First-principles data

r²SCAN+SOC predicts that CuInSn2 (space group P4/mmm) has an average volume per atom of 22.8 Å^3/atom.